Crystal; Case; Method; Remark; Result
(100)-(2×1) Si0.5Ge0.5 with one Cl on each dimer atom; etch step (*Ge)(*GeCl)(*Si)SiCl + Cl2(g) → (*Ge)(*GeCl)SiCl2 + *SiCl (Cl2 breaking the Si-Si back bond), A = 1.22 nm² per surface cell; r2SCAN+rVV10; "not checked against measurements; one random arrangement of the alloy"; "adsorption energy before reaction (negative if bound) -0.21 eV; energy change from the separated reactants to the product -1.87 eV"
loss of H from cyclo[CH2CHCHCHCHCH](a) to yield C6H6(a) + H(a) on Ir(211); -; RPBE//rev-vdW-DF2; -; activation barrier relative to the adsorbed reactant 0.70 eV
MeOH adsorbed on bare anatase TiO2(101); coverage 0.86 × 10¹⁴ cm⁻², molecular state; HSE06-D3//r2SCAN+rVV10; -; adsorption energy (negative if bound) -1.10 eV
reaction CH3* → CH2* + H* on Al-terminated RuAl(100) precovered with 7.4 CH3 per nm²; lateral cell area: 1.07 nm²; rev-vdW-DF2; this method missed its lab check on clean surfaces' barriers; "reverse barrier referenced to the products adsorbed separately 1.10 eV; TS energy shift, covered minus clean surface, gas-referenced 0.43 eV"